DFT results

Formula & Symmetry & Method & E(VB) − E(VB−1) [eV] \\
\hline
α-NaFeO2-type KErSe2 & - & r2SCAN+rVV10 & 0.00 \\
C6H24N4O8 & P-1 & r2SCAN+rVV10 & 0.95 \\
As2Se2S & P-1 & r2SCAN+rVV10 & 0.01 \\
LiAcO(TeO3) & P2_1/m & r2SCAN meta-GGA & 0.00 \\
Ba4AlNbO8 & P2_1/c & r2SCAN meta-GGA & 0.00 \\
perovskite CsCaH3 & - & r2SCAN meta-GGA & 0.00 \\
ordered Cs0.8Rb0.2I & Immm & r2SCAN+rVV10 & 0.00 \\
C22H29BO4 & P1 & r2SCAN+rVV10 & 0.56 \\
MgBeSe2 & Cm & r2SCAN meta-GGA & 0.09 \\
LiNO3 & R-3c & r2SCAN meta-GGA & 0.00 \\
Li2GeAt4 & C2/m & r2SCAN+rVV10 & 0.26 \\
ZrOS & P2_13 & r2SCAN meta-GGA & 0.00 \\
CsGa(SeO3)2 & C2/m & r2SCAN meta-GGA & 0.00 \\
Li5SbO4 & P2_1/m & r2SCAN meta-GGA & 0.27 \\
C34H22N2S6 & P-1 & r2SCAN+rVV10 & 0.17 \\
CsSrScF6 & Imma & r2SCAN meta-GGA & 0.01 \\
C7H6BNO2 & Fdd2 & r2SCAN+rVV10 & 0.00 \\
Ag6SeSCl2 & P1 & r2SCAN meta-GGA & 0.29 \\
La2Ti2O7 & Cmc21 & r2SCAN meta-GGA & 0.00 \\
C12H11Cl2N3Zn & P-1 & r2SCAN+rVV10 & 0.12 \\
RbNaSeO4 & P6_3 & r2SCAN meta-GGA & 0.00 \\
Tl2SiSe3 & P-1 & r2SCAN+rVV10 & 0.02 \\
C8H8ClCuN2 & P-1 & r2SCAN+rVV10 & 0.16 \\
clinokurchatovite (CaMgB2O5) & - & r2SCAN meta-GGA & 0.00 \\